Relaxed structures from a DFT study of interstitial O near the interface of amorphous Al2O3 on amorphous SiO2

They can include metastable forms and reference structures, such as a clean host or a free molecule. Learned potentials proposed many of the starting structures, and made any amorphous part.

A periodic cell (Al52O149Si35), relaxed in r2SCAN:
236
Lattice="11 0 0 0 11 0 0 0 24.3453" pbc="T T T"
O 2.903 6.239 0.143
Al 2.443 8.203 0.098
Al 5.348 0.935 0.182
Si 7.164 7.33 0.22
O 4.259 8.556 0.349
O 1.167 1.894 0.421
Si 8.967 5.075 0.416
O 4.041 2.119 0.487
Al 6.06 4.735 0.559
O 2.467 10.118 0.683
Al 1.028 0.135 0.814
Al 10.643 2.78 0.87
O 7.713 4.286 1.145
O 9.484 1.565 1.179
O 6.104 6.465 1.151
Al 9.865 7.715 1.227
O 8.097 8.248 1.226
O 9.633 5.98 1.628
O 1.876 7.765 1.72
Al 3.968 9.799 1.688
O 5.127 0.136 1.763
O 2.686 4.024 1.86
Al 2.436 5.98 1.927
O 5.485 4.026 2.036
Al 4.082 3.009 2.102
O 10.979 3.577 2.397
O 0.687 10.777 2.528
Al 8.529 1.25 2.551
O 10.52 8.503 2.583
O 7.497 10.826 2.729
O 5.739 8.473 2.81
Al 1.312 9.056 2.848
Al 7.383 9.09 2.774
Al 5.428 6.743 2.872
Al 7.146 4.072 2.995
O 7.113 2.244 3.134
Al 10.352 5.137 3.052
O 1.215 5.547 3.203
O 3.721 6.368 3.17
O 3.099 9.731 3.211
Al 5.899 0.886 3.25
Al 1.539 3.683 3.265
O 4.391 2.017 3.567
O 8.778 4.335 3.702
Al 0.353 0.818 3.906
O 9.636 1.33 3.943
O 1.674 1.964 3.858
O 6.383 5.607 3.903
O 8.332 8.398 4.061
O 10.061 6.298 4.322
Al 10.166 8.016 4.316
O 2.748 4.024 4.548
O 0.951 8.53 4.517
Al 2.949 5.745 4.744
Al 3.852 10.248 4.7
O 5.53 10.831 4.663
Al 3.178 2.315 4.988
Al 9.416 2.389 5.357
O 10.89 3.323 5.384
Al 9.075 5.203 5.35
O 0.247 10.881 5.461
O 2.988 0.515 5.594
Al 6.172 5.946 5.732
O 3.525 8.792 5.658
O 4.359 5.716 5.797
Al 7.853 8.226 5.779
O 7.957 6.4 6.029
Al 1.833 8.321 5.98
O 8.369 3.642 6.06
O 1.952 6.586 6.133
O 6.062 7.745 6.109
O 7.951 10.051 6.097
Al 6.477 0.032 6.215
O 9.802 8.36 6.166
Al 9.674 10.442 6.421
Al 1.588 0.145 6.59
O 6.522 1.668 6.61
O 9.489 1.252 6.703
O 3.548 2.914 6.718
O 10.271 5.482 6.713
Al 4.703 8.503 6.913
Al 10.98 3.937 6.997
O 6.072 4.595 6.998
Al 7.09 3.17 7.138
Al 4.308 4.553 7.237
O 5.579 9.988 7.252
O 1.657 9.512 7.367
Al 9.791 6.921 7.593
O 1.257 1.452 7.703
O 1.548 4.235 7.671
Al 1.827 5.952 7.834
Al 2.507 2.802 8.243
O 10.088 10.5 8.172
Al 10.489 1.325 8.306
O 3.536 5.904 8.319
O 10.127 3.122 8.358
O 0.439 6.971 8.446
O 8.741 8.13 8.51
O 3.978 8.768 8.55
O 8.699 5.705 8.746
O 7.347 3.304 8.945
O 4.229 3.659 8.993
Al 2.402 9.393 9.018
Al 5.681 9.631 8.996
Al 8.905 9.726 9.211
Al 8.973 4.055 9.322
O 7.294 10.414 9.317
Al 7.724 7.008 9.398
O 6.203 7.935 9.615
O 5.025 0.144 9.713
Al 5.822 3.672 9.822
O 1.915 2.732 9.937
O 2.399 10.866 9.98
Al 3.712 5.342 10.102
O 10.806 1.049 10.167
O 1.744 5.461 10.157
Al 0.663 6.884 10.217
O 1.874 8.216 10.308
O 5.618 5.311 10.391
Al 6.642 0.672 10.503
Al 1.549 1.248 10.806
O 9.491 9.882 10.825
O 8.266 1.247 10.927
O 9.76 4.162 10.881
O 5.894 2.434 11.104
O 7.77 6.767 11.134
O 3.988 6.872 11.12
Al 3.998 10.84 11.106
Si 9.624 0.43 11.191
Al 5.845 6.988 11.212
O 10.318 7.266 11.178
Al 1.504 3.97 11.261
Si 2.917 7.988 11.615
O 3.303 4.163 11.688
O 3.675 9.331 11.876
O 5.79 10.938 11.937
O 3.064 0.989 12.079
Si 9.049 7.092 12.134
O 0.923 2.378 12.192
O 7.571 4.013 12.239
Si 9.156 4.308 12.377
Si 6.414 2.99 12.595
O 0.883 4.967 12.593
O 10.161 0.632 12.708
O 1.988 7.393 12.78
O 6.01 7.794 12.777
O 9.25 5.77 13.041
O 8.588 8.273 13.135
Si 10.758 2.022 13.299
O 5.289 3.888 13.341
Si 3.682 4.044 13.28
O 9.709 3.214 13.404
Si 6.087 0.27 13.491
O 6.843 1.718 13.508
Si 1.618 5.998 13.556
Si 3.236 1.123 13.706
Si 7.088 8.442 13.773
O 3.097 2.705 14.018
O 3.04 5.321 14.055
O 6.898 10.044 14.114
O 4.65 0.519 14.194
O 2.14 0.23 14.482
O 0.134 1.757 14.847
O 0.646 6.433 14.76
O 7.051 7.748 15.239
Si 1.04 0.656 15.585
O 0.241 10.39 16.144
Si 10.95 6.554 16.188
O 9.772 5.464 16.444
O 10.315 8.025 16.455
O 1.768 1.34 16.845
Si 6.859 7.882 16.824
O 5.367 7.389 17.212
O 1.112 6.337 17.283
Si 10.69 9.368 17.264
O 7.113 9.457 17.278
O 8.156 1.227 17.631
O 7.748 6.746 17.562
O 1.814 3.817 17.663
Si 8.816 5.561 17.759
O 8.184 4.049 17.995
O 3.261 8.523 18.006
Si 1.894 2.291 18.104
O 9.463 10.026 18.065
Si 7.973 10.615 18.068
Si 1.858 5.322 18.261
O 3.389 5.838 18.291
Si 4.226 7.24 18.311
O 0.73 9.037 18.448
Si 8.009 2.553 18.622
O 3.327 1.977 18.815
O 9.731 6.131 18.977
Si 2.182 9.03 19.09
O 0.799 1.862 19.255
O 6.537 2.294 19.295
O 7.289 10.757 19.544
O 2.496 10.551 19.558
O 1.071 5.234 19.687
O 4.764 7.327 19.848
Si 3.387 0.809 19.907
O 9.061 2.457 19.887
Si 6.383 0.937 20.194
O 4.853 0.413 20.261
Si 10.643 5.788 20.27
O 2.337 8.044 20.358
Si 0.716 1.547 20.832
O 9.662 4.776 21.061
Si 3.7 7.497 21.078
O 2.439 1.596 21.184
Si 9.486 3.223 21.275
O 0.15 0.17 21.355
O 10.987 6.88 21.364
O 6.676 1.242 21.711
O 10.988 2.693 21.662
O 3.464 6.14 21.893
O 4.306 8.634 22.043
O 10.024 9.06 22.093
O 8.426 2.947 22.45
O 2.726 1.129 22.556
Si 0.049 7.897 22.613
Si 10.227 10.567 22.596
O 8.842 0.376 22.738
Si 7.736 1.537 22.885
O 1.576 8.284 22.956
O 2.544 3.981 23.106
Si 3.481 5.269 23.27
O 6.503 8.246 23.445
Si 5.096 9.064 23.358
O 5.232 10.629 23.429
O 5.01 4.805 23.573
Al 2.588 2.451 23.848
O 8.055 6.141 23.873
O 10.446 7.387 24.013
O 10.936 10.507 24.012
O 6.874 1.701 24.23
O 10.079 4.108 24.196

A periodic cell (Al52O149Si35), relaxed in r2SCAN:
236
Lattice="11 0 0 0 11 0 0 0 24.3453" pbc="T T T"
Al 5.343 1.024 0.139
Al 2.522 8.337 0.066
Al 2.488 2.926 0.151
O 2.926 6.342 0.205
Si 7.109 7.371 0.291
O 1.06 1.927 0.383
Si 8.886 5.09 0.421
O 4.312 8.697 0.375
O 4.039 2.148 0.531
Al 6.027 4.782 0.586
O 2.428 10.236 0.632
Al 0.94 0.174 0.754
Al 10.514 2.76 0.859
O 9.422 1.505 1.19
O 7.666 4.301 1.199
O 6.032 6.512 1.206
Al 9.819 7.721 1.235
O 8.075 8.231 1.319
O 9.59 5.987 1.619
Al 3.901 9.982 1.627
O 5.165 0.206 1.746
O 1.907 7.944 1.698
O 2.636 3.738 1.777
Al 2.404 6.253 1.946
O 5.446 4.077 2.083
Al 4.159 2.947 2.195
O 10.922 3.517 2.399
O 0.64 10.825 2.499
Al 8.514 1.24 2.594
O 10.546 8.486 2.572
O 7.499 10.813 2.798
Al 5.429 6.749 2.94
Al 7.401 9.072 2.862
Al 1.298 9.152 2.859
Al 7.136 4.084 3.024
Al 10.324 5.12 3.002
O 1.184 5.516 2.973
O 5.791 8.442 2.992
O 7.101 2.25 3.141
Al 1.51 3.665 3.22
O 3.691 6.397 3.204
O 3.102 9.841 3.187
Al 5.931 0.86 3.279
O 4.421 1.986 3.644
O 8.771 4.36 3.707
Al 0.342 0.836 3.913
O 1.669 1.969 3.888
O 6.378 5.59 3.944
O 9.627 1.336 3.972
O 8.406 8.386 4.104
O 10.157 6.26 4.32
Al 10.212 7.986 4.326
O 2.76 4.048 4.454
O 0.994 8.531 4.505
Al 3.879 10.253 4.702
O 5.558 10.82 4.69
Al 3.027 5.736 4.8
Al 3.168 2.317 5
Al 9.432 2.373 5.4
O 10.895 3.327 5.394
Al 9.139 5.184 5.355
O 0.263 10.873 5.452
O 3.005 0.512 5.604
O 3.564 8.776 5.636
O 4.415 5.692 5.827
Al 6.231 5.93 5.772
Al 7.902 8.208 5.817
O 8.013 6.383 6.02
Al 1.87 8.31 5.978
O 8.395 3.638 6.072
O 1.995 6.571 6.14
O 7.986 10.032 6.122
Al 6.512 0.02 6.234
O 6.113 7.718 6.173
O 9.861 8.338 6.184
Al 9.709 10.42 6.44
Al 1.604 0.137 6.589
O 6.567 1.659 6.615
O 9.519 1.232 6.729
O 3.55 2.938 6.693
O 10.313 5.476 6.728
Al 4.732 8.5 6.915
Al 0.008 3.927 7.015
O 6.115 4.585 7.032
Al 7.128 3.158 7.16
Al 4.351 4.537 7.271
O 5.599 9.985 7.26
O 1.687 9.503 7.354
Al 9.829 6.913 7.61
O 1.28 1.448 7.698
O 1.577 4.226 7.674
Al 1.855 5.939 7.875
Al 2.534 2.793 8.249
O 10.129 10.479 8.185
Al 10.52 1.312 8.329
O 3.571 5.881 8.334
O 10.151 3.111 8.367
O 0.468 6.975 8.456
O 8.758 8.123 8.504
O 3.994 8.756 8.542
O 8.724 5.698 8.747
O 7.379 3.291 8.962
O 4.262 3.615 8.978
Al 2.425 9.393 9.018
Al 5.705 9.621 9.003
Al 8.931 9.714 9.221
Al 8.999 4.049 9.333
O 7.32 10.403 9.32
Al 7.745 6.999 9.398
O 6.222 7.924 9.607
O 5.051 0.136 9.711
Al 5.846 3.657 9.829
O 1.93 2.727 9.934
O 2.423 10.87 9.967
Al 3.73 5.337 10.124
O 1.759 5.46 10.132
O 10.831 1.039 10.174
Al 0.68 6.888 10.235
O 1.894 8.219 10.305
O 5.628 5.299 10.387
Al 6.665 0.663 10.51
Al 1.575 1.245 10.819
O 9.514 9.874 10.834
O 8.29 1.239 10.926
O 9.795 4.163 10.882
O 5.91 2.421 11.106
O 7.782 6.756 11.132
O 4.005 6.872 11.116
Al 4.024 10.846 11.108
Si 9.647 0.422 11.202
Al 5.861 6.983 11.209
O 10.321 7.267 11.175
Al 1.51 3.967 11.253
Si 2.938 7.992 11.612
O 3.316 4.165 11.673
O 3.698 9.332 11.864
O 5.806 10.939 11.94
O 3.073 0.984 12.076
Si 9.056 7.089 12.14
O 0.937 2.384 12.188
O 7.59 4.001 12.212
Si 9.174 4.304 12.374
Si 6.432 2.988 12.595
O 0.897 4.983 12.567
O 10.188 0.628 12.712
O 2 7.397 12.764
O 6.015 7.805 12.757
O 9.259 5.764 13.039
O 8.587 8.265 13.14
Si 10.777 2.024 13.305
O 5.307 3.9 13.321
Si 3.699 4.046 13.271
O 9.718 3.208 13.396
Si 6.096 0.269 13.498
O 6.853 1.719 13.511
Si 1.629 6.004 13.546
Si 3.239 1.121 13.709
Si 7.083 8.438 13.776
O 3.116 2.708 14
O 3.053 5.325 14.034
O 6.91 10.043 14.111
O 4.655 0.515 14.188
O 2.134 0.234 14.47
O 0.651 6.44 14.733
O 0.152 1.775 14.846
O 7.004 7.733 15.227
Si 1.041 0.658 15.592
O 0.205 10.398 16.106
Si 10.923 6.549 16.15
O 9.735 5.456 16.344
O 10.283 8.02 16.392
O 1.777 1.334 16.836
Si 6.818 7.857 16.819
O 5.355 7.319 17.227
Si 10.648 9.362 17.216
O 1.06 6.313 17.261
O 7.055 9.434 17.261
O 7.753 6.737 17.523
O 8.113 1.199 17.576
O 1.655 3.787 17.672
Si 8.771 5.503 17.654
O 8.105 4.008 17.842
O 3.184 8.394 17.883
O 9.409 9.997 18.016
Si 7.923 10.598 18.038
Si 1.824 2.263 18.132
Si 1.824 5.293 18.226
O 3.373 5.737 18.205
Si 4.172 7.161 18.288
O 0.683 9.01 18.388
Si 7.956 2.541 18.544
O 3.258 2.038 18.851
O 9.693 5.975 18.902
Si 2.17 9.026 18.963
O 0.699 1.784 19.223
O 6.488 2.291 19.219
O 2.552 10.546 19.283
O 7.241 10.765 19.512
O 1.103 5.323 19.695
O 9.02 2.531 19.796
O 4.64 7.282 19.835
Si 3.284 0.82 19.924
Si 6.3 0.945 20.127
O 4.787 0.427 20.217
Si 10.626 5.773 20.193
O 2.3 8.105 20.284
Si 0.761 1.428 20.818
O 9.783 4.758 21.104
Si 3.632 7.607 21.111
O 2.351 1.293 21.193
Si 9.518 3.197 21.202
O 10.79 7.017 21.194
O 10.994 0.087 21.275
O 6.633 1.282 21.64
O 10.959 2.574 21.627
O 3.4 6.221 21.931
O 4.623 8.626 21.93
O 9.711 9.109 22.12
O 8.402 3.009 22.353
Si 10.65 7.875 22.517
O 2.48 8.641 22.631
Si 10.099 10.616 22.555
O 8.765 0.466 22.797
Si 7.667 1.638 22.803
O 1.178 8.122 23.172
O 2.485 4.085 23.255
Si 3.458 5.363 23.291
Si 5.148 9.159 23.335
O 5.163 10.735 23.384
O 4.973 4.87 23.607
O 6.572 8.399 23.561
O 7.897 6.118 23.915
O 10.158 7.336 23.94
O 10.891 10.5 23.939
O 6.816 1.856 24.155
O 9.984 4.106 24.209

A periodic cell (Al52O149Si35), relaxed in r2SCAN:
236
Lattice="11 0 0 0 11 0 0 0 24.3453" pbc="T T T"
Al 5.328 1.066 0.107
Al 2.473 2.968 0.135
Al 2.449 8.343 0.093
O 2.835 6.394 0.162
Si 7.174 7.448 0.302
O 4.241 8.72 0.35
O 1.05 1.964 0.381
Si 8.909 5.15 0.425
O 4.028 2.193 0.519
Al 5.994 4.825 0.579
O 2.402 10.291 0.636
Al 0.9 0.202 0.737
Al 10.506 2.8 0.845
O 7.648 4.374 1.148
O 9.391 1.567 1.179
O 6.089 6.554 1.182
Al 9.891 7.754 1.269
O 8.147 8.293 1.327
O 9.59 6.022 1.649
Al 3.87 10.036 1.606
O 5.163 0.237 1.716
O 1.898 7.973 1.736
O 2.631 3.796 1.756
Al 2.389 6.274 1.943
O 5.435 4.12 2.073
Al 4.148 2.985 2.185
O 10.926 3.553 2.39
O 0.628 10.864 2.498
Al 8.507 1.282 2.59
O 10.555 8.532 2.626
O 7.498 10.851 2.8
Al 5.447 6.785 2.919
Al 7.431 9.109 2.864
Al 1.294 9.197 2.885
Al 7.134 4.123 3.005
Al 10.325 5.144 3.016
O 1.191 5.545 3.003
O 5.82 8.473 2.965
O 7.086 2.29 3.113
Al 1.513 3.692 3.211
O 3.706 6.419 3.174
O 3.104 9.878 3.183
Al 5.924 0.885 3.26
O 4.414 2.009 3.624
O 8.766 4.384 3.699
Al 0.333 0.872 3.911
O 1.667 2 3.881
O 6.381 5.622 3.931
O 9.616 1.37 3.97
O 8.409 8.411 4.118
O 10.157 6.281 4.335
O 2.78 4.067 4.433
Al 10.22 8.01 4.353
O 1.006 8.564 4.531
Al 3.879 10.28 4.698
O 5.556 10.849 4.681
Al 3.03 5.759 4.778
Al 3.167 2.339 4.991
Al 9.428 2.389 5.408
O 10.894 3.338 5.4
Al 9.133 5.202 5.358
O 0.254 10.905 5.45
O 3.001 0.535 5.598
O 3.572 8.799 5.632
O 4.414 5.711 5.814
Al 6.227 5.951 5.765
Al 7.9 8.226 5.825
O 8.008 6.399 6.023
Al 1.885 8.327 5.991
O 8.391 3.657 6.071
O 2.001 6.585 6.136
O 7.981 10.051 6.13
Al 6.508 0.042 6.23
O 6.112 7.74 6.172
O 9.86 8.357 6.197
Al 9.705 10.44 6.441
Al 1.6 0.157 6.583
O 6.561 1.682 6.607
O 9.51 1.249 6.736
O 3.541 2.958 6.687
O 10.31 5.487 6.731
Al 4.736 8.524 6.912
Al 0.003 3.938 7.021
O 6.109 4.604 7.026
Al 7.122 3.178 7.158
Al 4.346 4.553 7.262
O 5.592 10.012 7.263
O 1.692 9.526 7.357
Al 9.828 6.923 7.616
O 1.279 1.459 7.703
O 1.571 4.235 7.684
Al 1.855 5.949 7.865
O 10.123 10.491 8.185
Al 10.517 1.322 8.334
Al 2.532 2.803 8.257
O 3.568 5.887 8.33
O 10.147 3.121 8.371
O 0.471 6.982 8.455
O 8.748 8.13 8.499
O 3.993 8.768 8.538
O 8.723 5.705 8.749
O 7.371 3.3 8.96
O 4.255 3.62 8.978
Al 2.427 9.412 9.021
Al 5.695 9.631 9.008
Al 8.919 9.723 9.212
Al 8.993 4.056 9.337
O 7.309 10.411 9.321
Al 7.739 7.005 9.395
O 6.217 7.93 9.608
O 5.039 0.137 9.733
Al 5.84 3.656 9.833
O 1.929 2.722 9.948
O 2.421 10.877 9.99
Al 3.727 5.336 10.121
O 1.762 5.461 10.14
O 10.825 1.043 10.176
Al 0.687 6.892 10.234
O 1.899 8.225 10.294
O 5.626 5.298 10.386
Al 6.656 0.663 10.521
Al 1.565 1.243 10.84
O 9.505 9.873 10.822
O 8.282 1.241 10.924
O 9.79 4.159 10.885
O 5.903 2.421 11.113
O 7.781 6.756 11.128
O 4.007 6.87 11.109
Al 4.017 10.849 11.138
Si 9.637 0.419 11.194
Al 5.861 6.982 11.208
O 10.322 7.263 11.169
Al 1.508 3.963 11.259
Si 2.942 7.991 11.6
O 3.315 4.163 11.678
O 3.708 9.322 11.868
O 5.802 10.941 11.958
O 3.044 0.951 12.134
Si 9.057 7.087 12.134
O 0.927 2.373 12.206
O 7.588 3.997 12.217
Si 9.172 4.299 12.378
Si 6.429 2.985 12.603
O 0.889 4.973 12.568
O 10.172 0.613 12.704
O 1.992 7.393 12.736
O 6.016 7.797 12.761
O 9.254 5.763 13.036
O 8.591 8.27 13.127
Si 10.757 2.001 13.313
O 5.306 3.903 13.328
Si 3.698 4.053 13.276
O 9.714 3.201 13.401
Si 6.098 0.265 13.518
O 6.856 1.717 13.52
Si 1.621 6.008 13.531
Si 3.238 1.126 13.764
Si 7.091 8.427 13.775
O 3.117 2.721 14.016
O 3.045 5.335 14.03
O 6.901 10.027 14.129
O 4.664 0.52 14.215
O 2.164 0.281 14.613
O 0.625 6.478 14.686
O 0.085 1.713 14.855
O 7.045 7.689 15.212
Si 1.039 0.727 15.695
Si 10.953 6.522 16.134
O 9.773 5.42 16.316
O 0.294 10.449 16.318
O 10.37 8.006 16.448
O 1.701 1.619 16.849
Si 6.842 7.718 16.805
O 5.372 7.125 17.146
O 1.135 6.189 17.159
O 7.074 9.27 17.327
Si 10.717 9.32 17.329
O 8.139 1.024 17.543
O 7.764 6.581 17.489
Si 8.783 5.343 17.602
O 8.143 3.83 17.702
O 3.181 8.146 17.819
O 9.429 9.855 18.128
Si 7.939 10.452 18.084
O 1.307 3.807 18.227
Si 4.213 6.962 18.229
Si 1.656 2.248 18.317
O 3.361 5.565 18.273
Si 1.754 5.352 18.366
Si 7.982 2.396 18.466
O 0.76 8.924 18.492
O 2.76 10.546 18.783
O 9.617 5.704 18.932
Si 2.315 9.005 18.865
O 3.104 2.087 19.033
O 6.491 2.194 19.105
O 0.588 1.406 19.237
O 7.23 10.688 19.538
O 9.024 2.393 19.735
Si 3.259 0.677 19.82
O 1.098 5.902 19.757
O 4.78 7.137 19.754
Si 6.282 0.902 20.084
O 4.772 0.378 20.171
Si 10.551 5.729 20.235
O 2.654 8.428 20.324
Si 0.651 0.929 20.806
O 10.347 4.344 20.981
Si 3.837 7.576 21.008
O 2.245 0.726 21.111
Si 9.649 2.942 21.141
O 10.789 10.639 21.24
O 10.036 6.772 21.34
O 6.586 1.352 21.575
O 10.908 2.063 21.688
O 3.399 6.292 21.898
O 4.644 8.565 21.986
O 1.059 7.887 22.09
O 8.485 2.962 22.27
Si 10.494 7.743 22.536
O 9.405 8.937 22.482
Si 9.928 10.456 22.636
Si 7.639 1.656 22.743
O 8.636 0.398 22.777
O 1.8 8.816 22.91
O 2.488 4.118 23.222
Si 3.423 5.424 23.258
Si 5.133 9.187 23.358
O 5.115 10.764 23.365
O 4.944 4.968 23.605
O 6.576 8.497 23.634
O 8.058 6.278 23.904
O 10.79 10.538 23.979
O 6.776 1.93 24.081
O 10.598 7.377 24.104
O 9.986 4.153 24.2

A periodic cell (Al52O149Si35), relaxed in r2SCAN:
236
Lattice="11 0 0 0 11 0 0 0 24.3453" pbc="T T T"
Al 2.133 8.842 0.012
Al 5.4 1.042 0.086
Al 2.47 2.86 0.092
O 3.954 8.952 0.238
O 0.945 2.004 0.284
O 2.984 6.171 0.294
Si 7.044 7.498 0.261
O 4.106 2.185 0.437
Si 8.855 5.294 0.406
O 10.489 9.812 0.465
Al 5.953 4.9 0.573
O 2.12 10.553 0.636
Al 10.495 2.907 0.812
Al 0.426 0.362 0.918
O 7.612 4.45 1.131
Al 9.891 7.939 1.076
O 9.688 1.392 1.227
O 5.984 6.616 1.181
O 8.063 8.377 1.205
Al 3.66 10.245 1.545
O 9.496 6.175 1.632
O 1.807 8.115 1.598
O 5.116 0.236 1.687
O 2.586 3.582 1.738
Al 2.373 6.452 1.892
O 5.399 4.143 2.048
Al 4.159 2.955 2.132
O 10.858 3.601 2.388
Al 8.549 1.26 2.564
O 10.5 8.526 2.589
O 0.54 10.932 2.669
O 7.5 10.86 2.742
O 1.172 5.586 2.835
Al 7.427 9.111 2.815
Al 10.293 5.247 2.932
Al 5.395 6.835 2.932
Al 1.198 9.261 2.873
O 7.109 2.299 2.991
Al 7.112 4.161 2.963
O 5.825 8.496 2.989
Al 1.5 3.742 3.141
O 3.028 9.949 3.143
Al 5.933 0.892 3.218
O 3.638 6.553 3.199
O 4.416 2.02 3.603
O 8.73 4.465 3.66
O 1.636 2.072 3.908
O 6.319 5.638 3.918
Al 0.293 0.974 4.046
O 9.545 1.391 4.017
O 8.393 8.409 4.083
O 10.204 6.279 4.34
Al 10.187 8.01 4.316
O 2.746 4.139 4.391
O 0.961 8.592 4.506
Al 3.851 10.329 4.649
O 5.545 10.869 4.646
Al 3.027 5.812 4.767
Al 3.137 2.396 4.963
Al 9.117 5.208 5.321
Al 9.351 2.349 5.493
O 10.861 3.208 5.486
O 0.224 10.94 5.529
O 2.978 0.57 5.584
O 3.551 8.843 5.585
O 4.389 5.751 5.827
Al 6.206 5.965 5.75
Al 7.877 8.233 5.786
O 7.993 6.407 5.994
Al 1.865 8.365 5.952
O 8.346 3.675 6.051
O 1.979 6.625 6.113
O 7.962 10.051 6.106
Al 6.495 0.054 6.199
O 6.097 7.755 6.154
O 9.829 8.355 6.189
Al 9.683 10.413 6.481
Al 1.607 0.176 6.611
O 6.55 1.702 6.557
O 3.506 3.004 6.665
O 10.283 5.467 6.717
O 9.423 1.214 6.818
Al 4.716 8.558 6.866
Al 10.966 3.919 7.05
O 6.083 4.627 7.024
Al 7.083 3.196 7.152
O 5.585 10.03 7.245
Al 4.321 4.58 7.263
O 1.693 9.526 7.348
Al 9.799 6.909 7.601
O 1.266 1.468 7.733
O 1.534 4.255 7.692
Al 1.825 5.969 7.817
O 10.139 10.458 8.218
Al 2.51 2.83 8.251
O 3.521 5.889 8.34
Al 10.497 1.306 8.361
O 10.117 3.108 8.402
O 0.445 6.968 8.454
O 8.754 8.114 8.528
O 3.995 8.757 8.509
O 8.695 5.689 8.75
O 7.335 3.296 8.957
O 4.236 3.621 8.968
Al 2.424 9.383 9.008
Al 5.709 9.615 8.984
Al 8.934 9.701 9.249
O 7.323 10.393 9.318
Al 8.96 4.044 9.355
Al 7.73 6.996 9.413
O 6.212 7.926 9.633
O 5.055 0.126 9.704
Al 5.807 3.647 9.841
O 1.913 2.743 9.941
O 2.422 10.861 9.956
Al 3.696 5.346 10.133
O 10.826 1.028 10.198
O 1.742 5.462 10.195
Al 0.665 6.883 10.233
O 1.885 8.214 10.303
O 5.601 5.289 10.402
Al 6.666 0.646 10.511
Al 1.578 1.246 10.805
O 8.286 1.237 10.926
O 9.756 4.159 10.906
O 9.498 9.869 10.867
O 5.905 2.403 11.115
O 7.771 6.744 11.149
O 3.995 6.878 11.122
Al 4.02 10.828 11.088
Si 9.638 0.419 11.224
Al 5.849 6.969 11.233
O 10.312 7.256 11.191
Al 1.503 3.962 11.282
Si 2.92 7.989 11.62
O 3.313 4.15 11.689
O 3.672 9.334 11.878
O 5.812 10.897 11.935
O 3.103 1.013 12.023
O 0.933 2.365 12.196
Si 9.046 7.077 12.156
O 7.576 3.978 12.267
Si 9.158 4.292 12.406
Si 6.422 2.948 12.614
O 0.896 4.947 12.626
O 10.162 0.632 12.739
O 1.996 7.375 12.775
O 6.004 7.739 12.817
O 9.251 5.756 13.062
O 8.571 8.247 13.164
Si 10.78 2.018 13.322
Si 3.691 4.01 13.284
O 9.726 3.206 13.428
O 5.294 3.844 13.351
Si 6.071 0.222 13.5
O 6.838 1.668 13.52
Si 1.649 5.982 13.571
Si 3.217 1.092 13.659
Si 7.074 8.393 13.823
O 3.086 2.67 14.001
O 3.075 5.301 14.053
O 6.86 9.995 14.148
O 4.619 0.477 14.168
O 2.069 0.157 14.304
O 0.717 6.425 14.793
O 0.177 1.759 14.862
O 7.051 7.705 15.293
Si 1.072 0.587 15.509
O 0.189 10.39 16.101
Si 0.026 6.487 16.227
O 9.818 5.42 16.416
O 10.421 7.964 16.509
O 2.001 1.196 16.667
Si 6.879 7.773 16.891
O 1.151 6.152 17.327
O 5.44 7.136 17.281
Si 10.71 9.362 17.256
O 7.064 9.349 17.38
O 8.159 1.12 17.573
O 1.644 3.585 17.623
O 7.866 6.703 17.604
Si 8.872 5.453 17.736
O 3.123 7.992 17.807
O 8.203 3.953 17.863
Si 1.879 2.05 18.01
O 9.439 9.923 18.069
Si 7.954 10.54 18.097
Si 1.883 5.059 18.238
O 3.465 5.437 18.244
Si 4.217 6.888 18.274
O 0.805 9.143 18.41
Si 8.015 2.478 18.522
O 0.703 1.37 18.937
O 3.242 1.91 18.875
Si 2.313 8.892 18.856
O 3.084 10.299 18.902
O 9.778 5.863 19.022
O 6.512 2.28 19.132
O 7.287 10.79 19.579
O 1.175 5.048 19.706
Si 3.375 0.586 19.804
O 9.049 2.399 19.801
O 4.656 7.132 19.831
Si 6.347 1.012 20.142
O 4.854 0.486 20.348
Si 10.741 5.558 20.285
O 2.34 8.141 20.295
Si 0.715 1.083 20.543
O 2.226 0.662 20.97
O 10.616 10.977 21.002
Si 3.639 7.511 21.05
Si 9.731 2.954 21.176
O 9.853 4.538 21.174
O 0.26 2.424 21.298
O 0.083 6.73 21.31
O 6.722 1.556 21.595
O 4.296 8.695 21.941
O 3.316 6.251 21.986
O 9.802 8.749 22.087
Si 9.839 10.319 22.246
O 8.955 2.435 22.496
Si 10.987 7.714 22.562
O 8.402 10.892 22.646
Si 7.762 1.386 22.793
O 1.407 8.417 22.884
O 2.532 4.015 23.187
Si 3.452 5.33 23.322
Si 4.947 9.254 23.282
O 5.115 10.827 23.258
O 5.016 4.897 23.511
O 6.323 8.445 23.56
O 10.838 10.624 23.574
O 7.904 6.32 23.86
O 10.466 7.139 23.971
O 7.002 1.651 24.183
O 9.886 4.226 24.21
